{"compound": "amorphous phase of In-Ga-Zn-O with 2:1:3 cation stoichiometry", "system": "Zn atom (bonded to 4 O; 3.30 Å from the defect) at an O vacancy holding one H (charge +1; as H on metal; the missing O was bonded to 1 In and 2 Zn; nearest metals Zn at 1.8 Å, In at 2.0 Å, Zn at 2.6 Å, Zn at 3.4 Å and Zn at 3.4 Å)", "method": "r²SCAN", "remark": "such values missed their lab check; a learned potential made the glass", "quadrupole coupling C_Q of ⁶⁷Zn [MHz]": -28.6, "field-gradient asymmetry η": 0.47}
{"compound": "amorphous Ga-Zn-O with Ga:Zn = 1:5", "system": "Zn atom (neighbours O at 1.97, 1.97 and 2.03 Å; H at 1.61 Å; nearest metal Zn at 2.76 Å; 1.61 Å from the defect) at interstitial H (charge -1; as H on metal; nearest metals Zn at 1.6 Å, Zn at 1.7 Å, Ga at 3.3 Å, Zn at 3.4 Å and Zn at 3.5 Å)", "method": "r²SCAN", "remark": "such values missed their lab check; a learned potential made the glass; usually not the lowest form at this charge; includes a lasting rearrangement of the glass", "quadrupole coupling C_Q of ⁶⁷Zn [MHz]": 23.8, "field-gradient asymmetry η": 0.60}
{"compound": "amorphous In-Zn-O with In:Zn = 1:5", "system": "Zn atom (bonded to 4 O; 2.31 Å from the defect) at an O vacancy holding one H (charge +1; as H on metal; the missing O was bonded to 4 Zn; nearest metals Zn at 1.9 Å, Zn at 2.0 Å, Zn at 2.2 Å, Zn at 2.3 Å and Zn at 2.7 Å)", "method": "HSE06 on r²SCAN geometries", "remark": "such values missed their lab check; a learned potential made the glass; the sign means little, as η is near 1", "quadrupole coupling C_Q of ⁶⁷Zn [MHz]": -28.3}
{"compound": "amorphous phase of In-Ga-Zn-O with 1:1:4 cation stoichiometry", "system": "Zn atom (bonded to 4 O; 2.54 Å from the defect) at interstitial H (charge -1; as a hydroxyl; nearest metals Zn at 2.3 Å, Zn at 2.5 Å, Zn at 2.5 Å, Zn at 2.6 Å and Zn at 2.9 Å)", "method": "r²SCAN", "remark": "such values missed their lab check; a learned potential made the glass; metals trap two of the electrons, and in HSE06 such forms are almost never as stable as charge +1; includes a lasting rearrangement of the glass", "quadrupole coupling C_Q of ⁶⁷Zn [MHz]": -9.9, "field-gradient asymmetry η": 0.77}
{"compound": "amorphous Ga-Zn oxide (Ga:Zn = 1:2)", "system": "Zn atom (bonded to 4 O; 2.73 Å from the defect) at an O vacancy holding one H (charge -1; as H on metal; the missing O was bonded to 4 Zn; nearest metals Zn at 1.8 Å, Zn at 1.8 Å, Zn at 2.0 Å, Zn at 2.2 Å and Ga at 3.1 Å)", "method": "LAK on r²SCAN geometries", "remark": "such values missed their lab check; a learned potential made the glass; it may ionize in a larger cell; metals trap two of the electrons, and in HSE06 such forms are almost never as stable as charge +1", "quadrupole coupling C_Q of ⁶⁷Zn [MHz]": 15.7}
{"compound": "amorphous phase of In-Ga-Zn-O with 1:1:2 cation stoichiometry", "system": "Zn atom (bonded to 4 O; 4.00 Å from the defect) at an O vacancy holding two H (charge +2; as one H on metal and a hydroxyl; the missing O was bonded to 2 In and 2 Zn; nearest metals Zn at 1.9 Å, In at 2.2 Å, In at 2.5 Å, Zn at 2.6 Å and Ga at 3.3 Å)", "method": "r²SCAN", "remark": "such values missed their lab check; a learned potential made the glass", "quadrupole coupling C_Q of ⁶⁷Zn [MHz]": 45.6, "field-gradient asymmetry η": 0.11}
{"compound": "amorphous In-Zn-O with In:Zn = 1:3", "system": "Zn atom (bonded to 4 O; 3.41 Å from the defect) at an O vacancy holding two H (charge 0; as two H on metals; the missing O was bonded to 1 In and 3 Zn; nearest metals In at 2.0 Å, Zn at 2.1 Å, Zn at 2.1 Å, Zn at 2.3 Å and In at 3.3 Å)", "method": "HSE06 on r²SCAN geometries", "remark": "such values missed their lab check; a learned potential made the glass", "quadrupole coupling C_Q of ⁶⁷Zn [MHz]": 9.8}
{"compound": "amorphous In-Zn-O with In:Zn = 1:2", "system": "Zn atom (bonded to 4 O; 3.98 Å from the defect) at an O vacancy (charge +2; the missing O was bonded to 1 In and 3 Zn; nearest metals Zn at 2.0 Å, Zn at 2.1 Å, Zn at 2.5 Å, In at 2.8 Å and In at 2.9 Å)", "method": "r²SCAN", "remark": "such values missed their lab check; a learned potential made the glass; includes a lasting rearrangement of the glass", "quadrupole coupling C_Q of ⁶⁷Zn [MHz]": 25.0, "field-gradient asymmetry η": 0.35}